DFT results

crystal  symmetry  case  functional  result
La4Si3GeO14  Pm  -  PBEsol  ΔE_f -3.10 eV per atom
Co2NiCu3Sn6  R-3  at 12 GPa  HSE06  calculated band gap 0.00 eV
InAlS3  C2/m  -  HSE06+D3(BJ)  bulk modulus 36 GPa
Ga3AlAsSb3  P3m1  under uniaxial strain of -3% in the [11-20] direction  r²SCAN  minimum optical phonon frequency ω_min at the Γ point (imaginary modes negative) 39.31 1/cm